Simulation summary

| formula | system | functional | remark | result |
|---|---|---|---|---|
| amorphous SiO2 with 4.1 OH per nm² | Cl atom (in ClOP; bonded to P) of the adsorbed product of the step O-H* + O-POCl2* → (O)2POCl* + HCl (earlier: POCl3 binds at O-H and loses Cl as HCl), coverage 0.69 per nm² | r2SCAN on r2SCAN+rVV10 geometries | one small patch, and a learned potential made the glass; the surface is metastable, as it has a lower form; the product may have lower forms | ground-state q_Bader(Cl) -0.60 e; final-state partial charge on Cl from Bader analysis, including the charge of the core hole 0.11 e; Bader electrons gained by the adsorbate upon core-hole creation (overestimates the charge transfer) 0.20 |
| hydroxylated monoclinic HfO2(-111), with 2.3 terminal OH and 2.3 bridging OH per nm² | reaction O-Ta(NMe2)4* + H2O → O-Ta(NMe2)3(OH)* + HNMe2 (co-reactant's ligand exchange; following O-H* + Ta(NMe2)5 → O-Ta(NMe2)4* + HNMe2; the grafted Ta is bonded to one O and one OH of the surface), 1.31 nm² cell | transition-state theory on ωB97M-V//r2SCAN+rVV10 | r2SCAN+rVV10 missed its lab check on barriers; a barrierless path may exist; the barrier may be largely the molecule's release from another site | log10 of the rate constant in s⁻¹ from the adsorbed state at 400 °C 4.2 |